We ran binary-encounter-Bethe (BEB) theory on G0W0 levels//ωB97X-D3(BJ) on gaseous GeF(NH2)3 (name: triaminofluorogermane) (remark: this method missed its lab check) and found that its peak electron-impact total ionization cross section (TICS) is 12.3 Å². When the F vacancy in cubic CaF2 (net spin 0 μB at charge +1 and 1 μB at charge 0) is calculated with HSE06 hybrid DFT (remark: such energies were too low in their lab check), the vertical optical ionization energy, electron to the conduction band, initial charge state 0 is 3.75 eV and the vertical emission energy for radiative capture of a hole by the defect in charge state 0 is 5.70 eV. When Al3Ta (space group I4/mmm) (D022 structure, under a constant hydrostatic pressure of 4 GPa, in tension along [001], other stresses relaxed, stress and strain counted from the hydrostatic state) is calculated with DFT (PBEsol) (remark: past the first instability in r2SCAN), the true stress at 17.5% tensile strain is 32.9 GPa, the true stress at 20% tensile strain is 34.5 GPa, the true stress at 22.5% tensile strain is 35.5 GPa, the true stress at 25% tensile strain is 35.9 GPa, the true stress at 27.5% tensile strain is 35.9 GPa and the true stress at 30% tensile strain is 35.6 GPa. We ran PBEsol ΔSCF on r²SCAN+rVV10 geometries on an O atom (in C4H10AlO; bonded to C and Al, and to La of the surface; accepting 2 H bonds from O) of the adsorbed product of the step O-H* + AlMe2(OiPr) → O-AlMe(OiPr)* + CH4 on hydroxyl-terminated hexagonal La2O3(0001) with a surface OH density of 10.0 nm⁻² (coverage 0.83 per nm²) (remark: its lab check passed, but had no case like this; one of several forms of this termination; the surface is metastable, as it has a lower form; the substrate's O line converged slowly; the product may have lower forms; a little less sure, as it converged slowly) and found that its O 1s core-level shift with respect to the substrate line is 2.78 eV. When Hf0.25Zr0.75O2:Mg (Pca2₁, 3.12% cation-site substitution, 1.56% of O sites vacant for charge balance) (stress-free, one quasi-random Zr24Hf7MgO63 cell, single domain, axis 1 the long one and 3 along the polarization as counted from fluorite) is calculated with r2SCAN meta-GGA (remark: not checked against measurements), the stiffness coefficient C44 is 82 GPa, the stiffness coefficient C55 is 76 GPa and the stiffness coefficient C66 is 114 GPa. We ran PBEsol ΔSCF on r²SCAN+rVV10 geometries on a C atom (in C11H19O2; bonded to 3 H and C; one of 6 alike) of reacted 2,2,6,6-tetramethyl-3,5-heptanedione (enol) (split into C11H19O2 (on Mo) and H (on O)) on Mo(110), with half a layer of O in threefold hollows (2×1) (coverage 0.55 per nm²) (remark: its lab check passed, but had no case like this; other products may be lower) and found that its C 1s binding energy (referenced to the Fermi level, calibrated to one measured line) is 284.82 eV. When the Nb-Sn pair (Nb_Hf–Sn_Hf) in monoclinic HfO2 (charge -2, spin 1/2, about C1 symmetry) is calculated with DD-PBE0 on HSE06 geometries, the sum of Hf atomic spin populations is 0.04 electrons, the sum of Nb atomic spin populations is 0.76 electrons, the sum of O atomic spin populations is 0.20 electrons and the sum of Sn atomic spin populations is 0.00 electrons. We ran rev-vdW-DF2//r²SCAN+rVV10 on the reaction Ba* + 2 F* + SiH4(g) → Ba vacancy + BaHF(g) + SiH3F(g) at a top Ba atom (originally bonded to 7 F) on BaF2(111) slab (1.48 nm² cell) (remark: r2SCAN+rVV10 missed its lab check on which materials etch) and found that its net reaction energy per atom removed is 6.75 eV.